Simulation summary

At the DFT-PBE level, Ti2ScKO6 (#38) shows an average electron effective mass of 4.99 mₑ.